Simulation summary

[HSE06-D3(BJ)//r2SCAN+rVV10] uncovered AlN(10-10) surface, reaction H2 → H* + H* (dissociative adsorption), 0.93 nm² supercell (remark: not checked against measurements): ΔE_ads before reaction (negative if bound) = -0.32 eV, reaction energy with the separated reactants as the zero of energy, to the product = -1.46 eV, best-site reaction energy, separated reactants to product (best of the sites found) = -1.81 eV